DFT results

formula & symmetry & functional & E_f [eV/atom] & experiment \\
\hline
Na2TiO3 & Imm2 & HSE06 hybrid DFT & -2.49 & Na2TiO3 (phase not stated): formation enthalpy -1576.1 kJ/mol (298 K) \\
K2MgGeF6 & Fm-3m & r2SCAN meta-GGA & -2.98 & - \\
LuAcS3 & Pnma & DFT (PBEsol) & -2.17 & - \\
Cs3GaF6 & I4/m & r2SCAN meta-GGA & -3.04 & - \\
Y3Sn5Bi2 & Cmmm & r²SCAN+rVV10 & -0.57 & - \\
TaVP & Pnma & r2SCAN meta-GGA & -0.91 & - \\
Ga2S3 & Pmmn & r²SCAN+rVV10 & -0.77 & Ga2S3 (Cc): formation enthalpy -122.8 kcal/mol (298 K) \\
V8Al3B6 & Cmmm & r2SCAN meta-GGA & -0.68 & - \\
LiVAs & Pnma & r2SCAN meta-GGA & -0.57 & - \\
KNaMg2F6 & I4mm & r2SCAN meta-GGA & -3.52 & - \\
Ni12Zn2P7 & R-3 & r2SCAN meta-GGA & -0.42 & - \\
Cs2Te4O9 & P1 & r2SCAN meta-GGA & -1.27 & - \\